DFT results

Fr3Ni2O4 (space group P21/m) / r2SCAN+U / net spin moment (with spin-orbit coupling): 1.00 μB per formula unit
Hf3Au4Al2 (space group C2/m) / r²SCAN / width of hyperbolic range: 0.00 eV / mean interband ε2 from 800 to 2500 nm: 26
Mn₂CrGa (space group Fm3̄m, No. 225) / r²SCAN / nearest neighbours (Mn–Cr): 2.66 Å / nearest neighbours (Mn–Ga): 2.66 Å
ZrTaCu (space group P4/nmm, No. 129) / r²SCAN / mean Bader charge (Zr): 1.15 e / mean Bader charge (Ta): -0.43 e / mean Bader charge (Cu): -0.72 e
Ag₄Au₂Ga (space group P1̄, No. 2) / r²SCAN / nearest neighbours (Au–Ga): 2.76 Å / nearest neighbours (Ag–Ag): 2.82 Å
Mg6PdAu3 (space group P21/m) / r²SCAN / states at the Fermi level per eV per atom of its element (Pd 4d): 0.13 / states at the Fermi level per eV per atom of its element (Au 5d): 0.042
Sr₂Pt₄GaGe₃ (space group P4̄m2, No. 115) / r²SCAN / reflectance (450 nm): 49 % / reflectance (550 nm): 62 % / reflectance (633 nm): 63 % / reflectance (650 nm): 62 %
TiVSb (space group Pmmn) / r²SCAN / volume: 17.9 Å³/atom